Computed values

InPtPd14 (Amm2) by r2SCAN meta-GGA -> μ_0M_s 0.20 T, spin polarization ratio at the Fermi level -58 %
MnHgF6 (R-3) by r2SCAN+U -> μ_0M_s 0.33 T
MgCuBa2Sb2F14 (P-1) by r2SCAN meta-GGA -> μ_0M_s 0.038 T
PtLaBa2 (P4/nmm) by r2SCAN meta-GGA -> μ_0M_s 0.007 T, spin polarization ratio at the Fermi level 15 %
Y8SiBi5 (I-4) by r2SCAN+rVV10 -> μ_0M_s 0.14 T, spin polarization ratio at the Fermi level 50 %
TiFe2Ni9 (P4/mmm) by r2SCAN meta-GGA -> μ_0M_s 0.95 T, spin polarization ratio at the Fermi level -61 %
BaAgAmS3 (C2/m) by r2SCAN+rVV10 -> μ_0M_s 0.47 T, spin polarization ratio at the Fermi level 100 %
AuCuSc4C2 (P-6m2) by r2SCAN meta-GGA -> μ_0M_s 0.082 T, spin polarization ratio at the Fermi level 21 %
Rh4RuFeSc2B2 (P4/mbm) by r2SCAN meta-GGA -> μ_0M_s 0.39 T, spin polarization ratio at the Fermi level 60 %; vs experiment: Rh4RuFeSc2B2 (phase not stated): saturation moment per atom = 0.31 μB (4 K, at 2 T)
C10H22MnN4O16P4 (P-1) by r2SCAN+U+rVV10 -> μ_0M_s 0.11 T
AgVS2O8 (C2/m) by r2SCAN+U -> μ_0M_s 0.15 T
Ti3Fe2Ni (P4/mmm) by r2SCAN meta-GGA -> μ_0M_s 0.14 T, spin polarization ratio at the Fermi level 13 %
PuY2Rb3Se6 (C2/m) by r2SCAN+rVV10 -> μ_0M_s 0.16 T
ScNi12 (I4/mmm) by r2SCAN meta-GGA -> μ_0M_s 0.55 T, spin polarization ratio at the Fermi level -76 %
Hg3K4CsF12 (Im-3) by r2SCAN meta-GGA -> μ_0M_s 0.029 T, spin polarization ratio at the Fermi level -100 %
RhNi15Ge4 (P4/mmm) by r2SCAN meta-GGA -> μ_0M_s 0.27 T, spin polarization ratio at the Fermi level -59 %
Ruddlesden–Popper Ru3Sr4O10 (Cmce) by r2SCAN meta-GGA -> μ_0M_s 0.32 T, spin polarization ratio at the Fermi level -100 %
CuMnLaSi2 (I-4m2) by r2SCAN meta-GGA -> μ_0M_s 0.51 T, spin polarization ratio at the Fermi level -32 %
Sc4PN2 (Cmcm) by r2SCAN meta-GGA -> μ_0M_s 0.089 T, spin polarization ratio at the Fermi level -1 %
RuCoSe4 (P21/c) by r2SCAN meta-GGA -> μ_0M_s 0.11 T, spin polarization ratio at the Fermi level 97 %
FeCaBa2O6 (Fm-3m) by r2SCAN+U -> μ_0M_s 0.33 T, spin polarization ratio at the Fermi level -100 %
InPtCoTi (F-43m) by r2SCAN meta-GGA -> μ_0M_s 0.37 T, spin polarization ratio at the Fermi level 72 %
CuLi4P6O18 (P1) by r2SCAN+U -> μ_0M_s 0.030 T
TiTl2NaF6 (I4/mmm) by r2SCAN+U -> μ_0M_s 0.075 T
ZnCo4Hf3 (R-3m) by r2SCAN meta-GGA -> μ_0M_s 0.21 T, spin polarization ratio at the Fermi level 63 %
Mn2FeRu (P4mm) by r2SCAN meta-GGA -> μ_0M_s 0.71 T, spin polarization ratio at the Fermi level -53 %
Ce3TlCs4Se8 (R-3m) by r2SCAN+rVV10 -> μ_0M_s 0.048 T, spin polarization ratio at the Fermi level 83 %
BaPd2O4 (I41/a) by r2SCAN meta-GGA -> μ_0M_s 0.23 T, spin polarization ratio at the Fermi level -91 %
AuMgSr6 (Amm2) by r2SCAN meta-GGA -> μ_0M_s 0.015 T
Ru3NiCr (P21/m) by r2SCAN meta-GGA -> μ_0M_s 0.11 T, spin polarization ratio at the Fermi level -3 %
blue vitriol (CuSO4·5H2O) by r2SCAN+rVV10 -> μ_0M_s 0.067 T
CeLaO2Te (I4mm) by r2SCAN meta-GGA -> μ_0M_s 0.11 T